With HSE06@PBE, we obtain for PbP<sub>2</sub>O<sub>6</sub> [P-31m, No. 162] (under 7.5 GPa pressure) a calculated minimum vertical band gap of 5.285 eV.
With r²SCAN, we obtain for Cr2B [Fddd] (+2.4% biaxial strain in the (001) plane) a N(E) within ~0.4 eV of E<sub>F</sub> of 0.780 states/eV per atom, an E(ε) − E(0) of 21.34 meV per atom and a mean in-plane stress (negative in compression) of 14.72 GPa.
With r²SCAN, we obtain for Cd<sub>2</sub>BeTe<sub>3</sub> [Cmc2<sub>1</sub>, No. 36] a calculated minimum vertical band gap of 1.906 eV.
Calculations on Al<sub>4</sub>Ga<sub>3</sub>N<sub>3</sub>As<sub>4</sub> [Imm2, No. 44] with MACE-MPA-0 (machine-learned potential) (remark: doubtful: it relaxed to a cell whose proportions differ from the given one's by over 8%; without LO-TO splitting) yield a highest optical phonon frequency at Γ of 530 1/cm.
With r²SCAN, we obtain for Rb2CaH4 [I4/mmm] a heat of formation of -0.43 eV atom⁻¹.
Calculations on Ti4MoPt3 [P4/mmm] (on the lattice of Ti4MoCo3) with LDA yield a calculated E<sub>g</sub> of 0.00 eV.
Calculations on Y<sub>6</sub>C<sub>2</sub>N [C2/m, No. 12] ((010) in-plane biaxial strain of +3%) with r²SCAN yield a volume per atom of 23.4 Å3/atom.
With PBEsol, we obtain for In<sub>2</sub>Cu<sub>2</sub>Au<sub>7</sub> [Immm, No. 71] a volume per atom of 17.4 Å3/atom.